First-principles data

| crystal | symmetry | functional | result |
|---|---|---|---|
| TeSe₄ | Cc | r²SCAN+D4 | minimum optical vibrational frequency 31 cm^-1; highest Γ-point phonon frequency including LO–TO splitting 283 cm^-1; total bandwidth of hyperbolic dispersion 64 cm^-1; frequency of the softest polar mode 31 cm^-1 |
| CuBe₄O₅ | P4̄m2 | r²SCAN+U | minimum optical vibrational frequency 71 cm^-1 |
| Sr₄Al₇Si₁₆ | P4̄3n | r²SCAN | minimum optical vibrational frequency 36 cm^-1; highest Γ-point phonon frequency without LO–TO splitting 437 cm^-1; ν(Sr) for oscillation in unison with its own images 70 cm^-1 |
| V₇SbO₂₀ | P1 | r²SCAN+rVV10 | minimum optical vibrational frequency 46 cm^-1 |
| Ba₂InUS₆ | P2₁/c | r²SCAN | minimum optical vibrational frequency 39 cm^-1 |
| Cu2TiO3 | Pmmn | r²SCAN+U+rVV10 | minimum optical vibrational frequency 47 cm^-1; highest Γ-point phonon frequency including LO–TO splitting 854 cm^-1; total bandwidth of hyperbolic dispersion 345 cm^-1; frequency of the softest polar mode 89 cm^-1 |
| Y₅PtAu₄Ga₃₀ | P4/m | r²SCAN | minimum optical vibrational frequency 20 cm^-1; highest Γ-point phonon frequency without LO–TO splitting 272 cm^-1; ν(Y) for oscillation in unison with its own images 67 cm^-1 |
| graftonite Fe₃(PO₄)₂ | P2₁/c | r²SCAN+U | minimum optical vibrational frequency 65 cm^-1 |
| WO₃ | I4̄3m | r²SCAN | minimum optical vibrational frequency -51 cm^-1 |
| BaMnAlF₇ | C2/c | r²SCAN+U | minimum optical vibrational frequency 39 cm^-1 |
| Li₂MnF₄ | P4₁22 | r²SCAN+U | minimum optical vibrational frequency 75 cm^-1 |
| MgSn3Ge4Te8 | R3m | r²SCAN+rVV10 | minimum optical vibrational frequency 33 cm^-1; highest Γ-point phonon frequency including LO–TO splitting 181 cm^-1 |